Simulation summary

Calculations on CuMg2V2O8 (P21/c) with HSE06, on the structure from r2SCAN yield an electronic permittivity of 3.87.

With r²SCAN, we obtain for SnTi2O6(10-12) (P-31m, no. 162) a surface energy of 1.02 J/m².

Calculations on Ba7W4O19 (C2/m) with a calculation of effective masses (r2SCAN on HSE06's structure, without spin-orbit coupling) yield a density-of-states mass of the electrons of 2.78 mₑ, a density-of-states mass of the holes of 12.06 mₑ, a mean hole mass of 10.68 mₑ, an electrons' least distance to the next band, among the states near their edge of 0.02 eV, an electron mass in the lightest direction of 0.58 mₑ and an electron mass in the heaviest direction of 13.38 mₑ.

Calculations on MgZn3S4 (P-43m) (temperature: 300, mass of: Mg, mass: 112.4) with Boltzmann equation in the hybrid HSE06, with Mg's mass set to 112.4 yield a mean lattice thermal conductivity at 300 K by the Boltzmann equation in HSE06, with one element's mass changed of 21.85 W/(m K), a lattice thermal conductivity in its best direction at 300 K by the Boltzmann equation in HSE06, with one element's mass changed of 21.85 W/(m K), a lattice thermal conductivity in its worst direction at 300 K by the Boltzmann equation in HSE06, with one element's mass changed of 21.85 W/(m K), a ratio of the best direction's lattice thermal conductivity to the worst's at 300 K by the Boltzmann equation in HSE06, with one element's mass changed of 1.00, a mean lattice thermal conductivity with one isotope of each element at 300 K by the Boltzmann equation in HSE06, with one element's mass changed of 24.43 W/(m K) and a mean width of the phonons, as a share of their frequency, at 300 K by the Boltzmann equation in HSE06, with one element's mass changed of 1.50 %.

Calculations on the (511) surface of AlTa4Te8 (F-43m) with r²SCAN yield a surface energy of 0.37 J/m².

Calculations on BiCaKCl6 (P21, no. 4) (temperature: 900, bands: hse06, carriers: electrons, doping: 19) with AMSET without the carriers' screening of phonons (r2SCAN's bands fitted to HSE06's, with spin-orbit coupling) yield a Seebeck coefficient with 10¹⁹ electrons per cm³ at 900 K by AMSET of -544 μV/K, a peak power factor with electrons at 900 K by AMSET of 0.2 μW/(cm K²), a peak power factor with electrons at 900 K by AMSET along the best axis of 0.3 μW/(cm K²), a ratio of the best axis's peak power factor with electrons at 900 K by AMSET to the worst axis's at that doping of 1.3 and a peak figure of merit with electrons at 900 K for an assumed lattice of 0.02.

With HSE, we obtain for AlYSe3 (P21/c, no. 14) a calculated least direct gap of 2.69 eV, a calculated band gap with spin-orbit coupling of 2.61 eV, a density of 4.23 g/cm³ and an energy above competing phases of 59 meV/atom.

Calculations on In4Se3 (Pnnm, no. 58) with HSE yield a calculated band gap of 0.82 eV. Measurements on it find a band gap of 0.64 eV (orthorhombic, direct).

Calculations on Zr2CAs (P63/mmc, no. 194) with GGA-PBEsol yield a density of 6.99 g/cm³, an energy above competing phases of 16 meV/atom and a states at Fermi level of 0.72 per eV per atom.

With a photodiode's simulation (drift-diffusion, with HSE06's gap and carriers and r2SCAN's spectrum), we obtain for AgHg2AlSe4 (I-42m) a photodiode bandwidth of 12.13 GHz, a bandwidth-efficiency product of 11.09 GHz, a saturation current density of 3236.1 A/cm² and a quantum efficiency at 940 nm of 91 %.

With r2SCAN+rVV10, we obtain for InZn2AgTe4 (I-4, no. 82) (temperature: 300) a lattice thermal conductivity along c at 300 K by the Boltzmann equation in r2SCAN of 3.58 W/(m K) and a rise in the lattice thermal conductivity in r2SCAN with dispersion forces at 300 K with one isotope of each element of 0.8 %.

With r²SCAN, we obtain for the (201) surface of Sc4Se3S (Cmmm) a surface energy of 0.54 J/m².

Calculations on Sn7Rh12Sr2(12-31) (P-6, no. 174) with GGA-PBEsol yield a surface energy of 1.45 J/m².

With r²SCAN, we obtain for NiMgGe2O6(1 1 0) (C2/c, no. 15) an ionization energy of 6.55 eV.

Calculations on ullmannite-type IrSbSe(2 1 0) (P213, no. 198) with r2SCAN+rVV10 yield a surface energy of 1.70 J/m².

With linear response in r2SCAN, we obtain for Ga6AgBa (P4/mmm, no. 123) an electron-phonon coupling λ of 0.56.

Calculations on BiNiSe (P213) with r2SCAN+rVV10 yield a shear modulus of 48 GPa and a Young's modulus of 124 GPa.

With strained cells' levels (r2SCAN, without spin-orbit coupling), we obtain for ScBi3S6 (R-3, no. 148) a holes' deformation potential of 1.0 eV.

With DD-r2SCANH with spin-orbit coupling, we obtain for Y4Te3Se2S2 (C2/m) a calculated band gap of 2.21 eV.

Calculations on Cd3ZnS4 (P-43m) with r²SCAN yield a density of 4.63 g/cm³, an energy above competing phases of 13 meV/atom and a cohesive energy of 2.90 eV/atom.

With strained cells' levels (r2SCAN, without spin-orbit coupling), we obtain for Bi2BaO4 (C2/m, no. 12) a holes' deformation potential of 0.4 eV.

With r2SCAN+rVV10, we obtain for In3SbTe2 (I4/mmm, no. 139) a formation energy of -0.31 eV per atom.

With r²SCAN, we obtain for L10 PdMn(1 1 0) (P4/mmm, no. 123) a surface energy of 1.76 J/m².

With PBE0, we obtain for AlAsO3 (Pnma, no. 62) (remark: without LO-TO splitting) a highest zone-center phonon of 721 cm⁻¹.